Simulation summary

| compound | space group | case | theory | remark | complex binding energy for Fermi level at the host's own trapped hole's level (positive means attraction) [eV] |
|---|---|---|---|---|---|
| hexagonal La2O3 | P-3m1 | Ge on La's site next to interstitial O | HSE06 | the host may rearrange around O_i(+2) | -0.04 |